| formula | space group | theory | remark | alloy formation enthalpy from the I4/mmm parent compounds Ni<sub>2</sub>Al<sub>3</sub> and Cu<sub>2</sub>Al<sub>3</sub> [meV per atom] |
|---|---|---|---|---|
| CuNiAl3 | Cmcm | OFR2 | doubtful: the cell and its end members may not have kept one structure | 24.66 |
| Cu<sub>3</sub>NiAl<sub>6</sub> | Amm2 | HISS | doubtful: the cell and its end members may not have kept one structure | 26.38 |